Calculated properties

Within HSE06, N_i point defect near the SiO<sub>2</sub>-on-Si<sub>3</sub>N<sub>4</sub> interface (1.2 Å deep in the amorphous SiO<sub>2</sub> measured from interface #1, number of bonds: 1 to N for charge +3 e, 3 to Si for charge -3 e) (remark: one site in one model; a metastable level; includes a wider rearrangement of the stack; the defect moves or rebonds away from this site; not converged with the cell's size; this method missed its lab check) is found to have a -2/-3 CTL referenced to the VBM of amorphous Si<sub>3</sub>N<sub>4</sub> of 1.82 eV, a depth of the (-2/-3) defect level below the conduction band edge of amorphous Si<sub>3</sub>N<sub>4</sub> of 2.62 eV, a -2/-3 CTL referenced to the VBM of amorphous SiO<sub>2</sub> of 4.23 eV and a depth of the (-2/-3) defect level below the conduction band edge of amorphous SiO<sub>2</sub> of 3.24 eV.
Within TASK, nitrogen vacancy (V_N) close to the interface between amorphous Al<sub>2</sub>O<sub>3</sub> and amorphous Si<sub>3</sub>N<sub>4</sub> (5.2 Å from interface 2 in a-Si<sub>3</sub>N<sub>4</sub>, coordinated by 3 Si) (remark: one site in one model; the defect moves or rebonds away from this site; its rebonding leaves an atom further out short of a bond; not converged with the cell's size; the same calculation in HSE06 missed its lab check) is found to have a +3/-1 CTL referenced to the VBM of amorphous Si<sub>3</sub>N<sub>4</sub> of 2.09 eV.